Q: What does rVV10 give for an isolated sheet of monoclinic Cu₂ZrS₃ (P2₁/m, #11) (3-layer slab)?
A: The E_vac − E_CBM is 4.93 eV.

Task: estimate the DFT-LDA result for As at the Sn position (next to 4 Si) in triclinic Si₂GeSn (P1, #1) (1 out of 8) (remark: doubtful: it includes the strain energy of another functional's geometry).
Answer: energy of substitution -0.39 eV

Q: What does r2SCAN meta-GGA give for Ba3IrO6 (C2/m)?
A: The net magnetization is 0.30 Bohr magnetons per atom.

Task: estimate the SevenNet-l3i5 (machine-learned potential) result for a neutral Ca monovacancy in tetragonal CaMg₄Ag₂ (P4₂/mnm, #136) (28-atom supercell, elemental reference states).
Answer: defect formation enthalpy ΔHf 1.90 eV

Task: estimate the r2SCAN meta-GGA result for HfWSi (Pnma).
Answer: D(E) averaged from about 0.4 eV below to about 0.4 eV above EF 0.373 states/eV per atom

Q: What does DFT (PBEsol) give for the (010) facet of orthorhombic Pd₂B (Pnnm, #58) (7.6 Å thick)?
A: The electron work function is 4.67 eV.

Task: estimate the DFT (PBEsol) result for a neutral Fe monovacancy (site 1 of 6) in orthorhombic Fe₁₄CoSi (Cmmm, #65) (32-atom supercell, elemental reference states).
Answer: defect formation enthalpy ΔHf 2.40 eV

Q: What does r2SCAN meta-GGA give for a neutral Si vacancy (site 4 of 8) in Hf2TiNbSi8 (Pm) (24-atom cell)?
A: The mean outward displacement of first-shell atoms from the defect site is -0.011 angstrom and the maximum host-atom displacement Δr_max is 0.109 angstrom.